DFT results

- (111)-oriented SrF2 surface, reaction Sr* + 2 F* + Hdmae(g) → Sr vacancy + SrF(dmae)(g) + HF(g) (dmae = 2-dimethylaminoethoxide) at a top Sr atom (originally bonded to 7 F), A = 1.29 nm² per surface cell: r2SCAN+rVV10 (remark: this method missed its lab check on which materials etch) overall reaction energy, normalized per atom removed 7.06 eV
- (10-10)-oriented LaCl3 surface, reaction La* + 3 Cl* + PEt3(g) → La vacancy + LaCl3(PEt3)(g) at a top La atom (originally bonded to 8 Cl), A = 1.96 nm² per surface cell: RPBE//r2SCAN+rVV10 (remark: not checked against measurements) overall reaction energy, normalized per atom removed 1.36 eV
- (-111)-oriented β-ZrF4 surface, reaction Zr* + 4 F* + 3 CH3OH(g) → Zr vacancy + ZrF(OCH3)3(g) + 3 HF(g) at a top Zr atom (originally bonded to 6 F), A = 1.80 nm² per surface cell: r2SCAN+rVV10 (remark: this method missed its lab check on which materials etch) overall reaction energy, normalized per atom removed 4.10 eV
- ScF3(100) at its fivefold site, reaction Sc* + 3 F* + en(g) → Sc vacancy + ScF3(en)(g) (en = ethylenediamine) at a top Sc atom (originally bonded to 5 F), 1.62 nm² cell: ωB97M-V//r2SCAN+rVV10 (remark: not checked against measurements; includes a rearrangement of the surface; the vacancy's form may be peculiar to r2SCAN+rVV10) overall reaction energy, normalized per atom removed 3.28 eV